Computed values

[PET-OMat-S (machine-learned potential)] orthorhombic SrCo5P2 (Immm): bulk modulus = 138 GPa